Simulation summary

According to HSE06-D3(BJ), the band of the symmetric N-H stretch of weakly hydrogen-bonded NH2 bonded to Si (2 modes per cell) at the reacting site before the step N-H* + SiMe3Cl → N-SiMe2Cl* + CH4 on β-Si<sub>3</sub>N<sub>4</sub>(0001) functionalized with NH<sub>2</sub> at 6.0/nm² and NH at 6.0/nm² (simulation cell of 1.5 nm²) (remark: such values missed their lab check in r2SCAN+rVV10) has an ω<sub>harm</sub> (intensity-weighted mean) of 3549 cm⁻¹.
At the rev-vdW-DF2 level, the band of the umbrella of CH3 bonded to N (mixed with the antisymmetric deformation of CH3 bonded to N; 4 modes per cell) at the reacting site before the step O-H* + O-Hf(NEtMe)3* → (O)2Hf(NEtMe)2* + HNEtMe (earlier: Hf(NEtMe)4 binds at O-H and loses NEtMe as HNEtMe) on amorphous SiO<sub>2</sub> surface model (OH coverage = 4.1 nm⁻²) (simulation cell of 1.5 nm²) (remark: such values missed their lab check in r2SCAN+rVV10; one small patch, and a learned potential made the glass) shows an ω<sub>harm</sub> (intensity-weighted mean) of 1406 cm⁻¹.